* Zr6Fe2Ir (Immm): r2SCAN formation energy -0.22 eV per atom
* Ba2Pt4CuSn3 (P-4m2, no. 115): r2SCAN formation energy -0.73 eV per atom
* Ru5GeSi4 (P4/mmm, no. 123): r2SCAN formation energy -0.56 eV per atom
* Pd5Si (C2/m, no. 12): r2SCAN formation energy -0.41 eV per atom
* Cs4Rb3AgCl8 (C2/m, no. 12): r²SCAN+rVV10 formation energy -2.04 eV per atom
* NbCo4Rh (F-43m, no. 216): r2SCAN formation energy -0.15 eV per atom
* Tl3Hg2Cl7 (I4/mmm, no. 139): r²SCAN+rVV10 formation energy -1.00 eV per atom
* K5NpS6 (C2/m, no. 12): r²SCAN+rVV10 formation energy -1.32 eV per atom
* Tl3MoBr7 (Cm, no. 8): r²SCAN+U+rVV10 formation energy -0.82 eV per atom
* LuCo2Ge2 (I4/mmm, no. 139): r2SCAN formation energy -0.50 eV per atom
* Rb3MgCd2Br9 (P-3m1): r²SCAN+rVV10 formation energy -1.55 eV per atom
* Ba4AuSe3 (Pmmm): r²SCAN+rVV10 formation energy -1.90 eV per atom